missing O atom with N added, near the boundary of amorphous SiO2 on amorphous InGaZnO4 (model 2) (z = 6.6 Å into amorphous InGaZnO4, with z = 0 at interface 1) was studied in DFT-HSE06 (remark: one site in one model), where its net spin polarization N↑ − N↓ in charge state -1 equals 0.00 μB, its shortest bond length of the N atom, to Ga, charge state -1 equals 1.88 angstrom and its IAO partial charge on N (charge state -1) equals -0.93 e.